formula; space group; system; functional; remark; result
Ca2H6Os(111); Fm-3m; 12.4-Å-thick slab; PBE0@PBE; -; computed minimum direct energy gap 4.646 eV
CaCo2As2; I4/mmm; (101) surface, 3.7 Å film; PBEsol; -; "average distance from each atom to its closest neighbor 2.346 angstrom; film thickness measured between the outermost atomic centers 3.192 angstrom; closest atom–atom distance 2.190 angstrom"
Al2As2GaSb; P3m1; neutral As-site vacancy (next to 1 Al and 3 Ga), vs. pure elements, 24 atoms/cell; r2SCAN; doubtful; energy of formation 3.44 eV
AlInO3; R3c; -; HSE06@PBE; -; computed VBM–CBM gap 3.81 eV